[DFT-r2SCAN] Pd9ZnBi2 in P4/mmm, neutral antisite Pd on the Bi sublattice (Pd_Bi), 24-atom supercell: electronic DOS in a window of about ±0.4 eV centered on the Fermi energy = 0.735 states/eV per atom
[DFT-r2SCAN] HfRh4NiZn2 in P4/mmm: electronic DOS in a window of about ±0.4 eV centered on the Fermi energy = 0.435 states/eV per atom, spin polarization near E_F = -29.76 %, largest local spin magnetic moment μ_spin = 1.156 Bohr magnetons